DFT results

Y5Ru2Au in Fmmm / MS1 / average DOS within approximately ±0.4 eV of the Fermi level: 0.765 states/eV per atom
Lu2BiO2 in I4/mmm / r2SCAN / E_f: -2.87 eV/atom
PtIn4Ga in P4/mmm / r2SCAN+SOC / average DOS within approximately ±0.4 eV of the Fermi level: 0.315 states/eV per atom
AgSnBi in R-3m, neutral Ag(i), 24-atom supercell / vdW-DF-cx / average DOS within approximately ±0.4 eV of the Fermi level: 0.309 states/eV per atom